Simulation summary

According to DLPNO-CCSD(T)/CBS//B3LYP-D4 plus ωB97M-V/SMD solvation, Si-C bond rupture in the SiF3-C2H5 model cluster by F⁻(aq), representing a pristine or plasma-processed low-k film (explicit solvation by 3 further H2O, 1 mol dm⁻³ etchant, by an associative mechanism) (remark: this method missed its lab check) has an effective activation Gibbs energy at 25 °C (maximum rise above the lowest preceding minimum, reactants and off-path minima included) of 135.2 kJ mol⁻¹ and a decadic logarithm of the Eyring–Polanyi rate per bond in s⁻¹ at 25 °C with etchant at 1 mol dm⁻³ of -10.9.
At the ωB97M-V/SMD//B3LYP-D4 level, the aqueous cleavage of the Al-O bond of Al(OH)2(H2O)-OSi(OH)3 (a cluster model of a silicate of Al) by OH⁻ (3 further explicit waters, etchant at 1 mol/L, hydrolysis) (remark: this method missed its lab check; the metal has fewer neighbors than in many solids, so may react far more easily than its film; the metal may hold too few waters; ωB97M-V's barriers on metals are below measured ones; forms with a further bridge, which can be much lower, were left out) shows a Gibbs free energy of activation ΔG‡ at 25 °C for the greatest climb from the reactants or any previously reached minimum of 52.4 kJ mol⁻¹ and a decadic logarithm of the Eyring–Polanyi rate per bond in s⁻¹ at 25 °C with etchant at 1 mol dm⁻³ of 3.6.
According to PBE0-D3(BJ)/SMD//B3LYP-D4, the aqueous oxidation of the Ge-Ge bond of GeH3-GeH3 (a cluster model of germanium) by H2SO5 (concerted oxidation pathway, 3 extra explicit waters, 1 mol L⁻¹ pre-associated etchant) (remark: this method missed its lab check; B3LYP-D4 and ωB97M-V disagree, so the saddle may be misplaced; ωB97M-V's barriers for Ge and SiGe are far above those from measured etch rates) has a Gibbs free energy of activation ΔG‡ at 25 °C for the greatest climb from the reactants or any previously reached minimum of 123.3 kJ mol⁻¹ and a log10 of the pseudo-first-order Eyring rate constant per bond in s⁻¹ at 25 °C and 1 mol/L preassociated etchant of -8.8.
At the PBE0-D3(BJ)/SMD//B3LYP-D4 level, the aqueous cleavage of the Si-O bond of SiH(SiH3)2-OH (a cluster model of silicon) by OH⁻ (explicit solvation by 3 further H2O, 1 mol dm⁻³ etchant, by an associative mechanism) (remark: this method missed its lab check) shows a Gibbs free energy of activation ΔG‡ at 25 °C for the greatest climb from the reactants or any previously reached minimum of 55.7 kJ mol⁻¹ and a decadic logarithm of the Eyring–Polanyi rate per bond in s⁻¹ at 25 °C with etchant at 1 mol dm⁻³ of 3.0.
At the ωB97M-V/SMD//B3LYP-D4 level, aqueous peracetic acid–HF oxidation of the Si–Si bond of SiH(OH)2–SiH3 as a molecular model of silicon (microsolvated with 3 more H2O, 1 mol/L etchant, pre-formed etchant complex, alternative route, oxidation in several steps) (remark: this method missed its lab check) shows a Gibbs free energy of activation ΔG‡ at 25 °C for the greatest climb from the reactants or any previously reached minimum of 74.0 kJ mol⁻¹.
At the LC-ωPBE-D3(BJ)/SMD//B3LYP-D4 level, the Si–C cleavage reaction Si(OH)F2–CH3 + 2 HF in water (cluster model of low-k OSG) (associative reaction path, 1 M etchant as a preformed complex, 3 added explicit waters) (remark: this method missed its lab check; B3LYP-D4 and ωB97M-V disagree, so the saddle may be misplaced) shows a Gibbs free energy of activation ΔG‡ at 25 °C for the greatest climb from the reactants or any previously reached minimum of 149.3 kJ mol⁻¹ and a log10 of the pseudo-first-order Eyring rate constant per bond in s⁻¹ at 25 °C and 1 mol/L preassociated etchant of -13.4.
According to ωB97M-V/SMD//B3LYP-D4, aqueous-phase Y–O bond scission by HF + H3O⁺ in the Y2O3 model cluster YCl2(H2O)-OY(OH)2(H2O) (1 M pre-complexed etchant, +3 explicit H2O, new metal-ligand bond forms first) (remark: this method missed its lab check; the metal has fewer neighbors than in many solids, so may react far more easily than its film; the metal may hold too few waters; ωB97M-V's barriers on metals are below measured ones; forms with a further bridge, which can be much lower, were left out) has a Gibbs free energy of activation ΔG‡ at 25 °C for the greatest climb from the reactants or any previously reached minimum of 35.1 kJ mol⁻¹ and a log10 of the pseudo-first-order Eyring rate constant per bond in s⁻¹ at 25 °C and 1 mol/L preassociated etchant of 6.7.
According to ωB97M-V/C-PCM//B3LYP-D4, the aqueous reaction Si(NHSiH3)F2-NHSiH3 + H2PO4⁻ (Si–N scission, SiN_x cluster model) (explicit solvation by 3 further H2O, 1 mol dm⁻³ etchant, by an associative mechanism) (remark: this method missed its lab check; ωB97M-V's Si-N barriers are far below those from measured etch rates) has a Gibbs free energy of activation ΔG‡ at 25 °C for the greatest climb from the reactants or any previously reached minimum of 34.4 kJ mol⁻¹ and a decadic logarithm of the Eyring–Polanyi rate per bond in s⁻¹ at 25 °C with etchant at 1 mol dm⁻³ of 6.8.